First-principles data

| Compound | System | Functional | Remark | Energy asymmetry between the polar states, E(Pup) − E(P_down) [J m-2] |
|---|---|---|---|---|
| ferroelectric Pca2_1 Hf₀.₅Zr₀.₅O₂(001) film sandwiched between W(110) electrodes under short-circuit conditions | 8 cation planes thick, ordered alloy, bcc W strained to fit the film, abrupt single-domain model, polarization counted from cubic fluorite, with W in place of all the outermost cations and 1 O added for each outermost cation at its top interface | PBEsol with a finer k-mesh on r2SCAN+rVV10 geometries | not checked against measurements | -0.29 |
| a shorted capacitor of tetragonal (P4mm) PbTiO3 (001) between RuO2-ended SrRuO3(001) electrodes | 17 cation planes thick, ending in PbO, cubic perovskite SrRuO3 strained to fit the film, abrupt single-domain model, with Sr in place of all the outermost cations at its top interface | spin-polarized r2SCAN+rVV10 on geometries relaxed without spin | not checked against measurements | -0.03 |
| Ir(001)/P4mm-BaTiO₃(001)/Ir(001) junction in short circuit | 16 cation planes thick, ending in TiO2 below and BaO above, fcc Ir strained to fit the film, abrupt single-domain model | LDA on r2SCAN+rVV10 geometries | not checked against measurements | -0.30 |
| shorted metal-ferroelectric-metal structure of Pca2_1 Hf₀.₅Zr₀.₅O₂(001) with Ti-terminated TiN(111) as top and bottom electrodes | 8 cation planes thick, ordered alloy, rock-salt TiN strained to fit the film, abrupt single-domain model, polarization counted from cubic fluorite, with 1/6 O added for each outermost cation at its top interface | PBEsol on r2SCAN+rVV10 geometries | not checked against measurements | 0.00 |